When K2TiBr4I2 (C2/m) (at 3 GPa) is calculated with DD-r2SCANH, the onset of strong absorption (10 per μm) is 2.653 eV, the reflectance at 589 nm is 18.07 %, the refractive index at 589 nm is 2.479, the extinction coefficient at 589 nm is 0.000, the refractive index at 193 nm is 1.876 and the extinction coefficient at 193 nm is 0.374.

We ran RPA@r2SCAN on rhombohedral Ba2N (R-3m) and found that its formation energy is -0.51 eV/atom.

When V5Pd (P4/mmm) is calculated with r2SCAN, the density of states within about 0.2 eV of the Fermi level is 1.028 states/eV per atom.

We ran HSE06 on CrAu3 (I4/mmm) and found that its magnetic moment is 0.00 μB/atom.